DFT results

At the ωB97M-V//r²SCAN+rVV10 with a CCSD(T) cluster correction level, the etch step (*O)2Si(OH)2 + H2O(g) + H2O(g) → (*O)Si(OH)3 + *OH + H2O(g) (H2O breaking the Si-O back bond, with a second H2O as the proton's relay) on amorphous SiO2 with a surface OH concentration of 4.1 × 10¹⁴ cm⁻² (initial d(Si–O) = 1.60, 1.63, 1.64, 1.64 Å at one Si site, 1.45 nm² supercell) (remark: not checked against measurements; one patch of a glass that a learned potential made; one site of one small amorphous model; the surface is metastable, as it has a lower form) shows a ΔEco-ads of the two molecules prior to reaction (negative means binding) of -1.22 eV.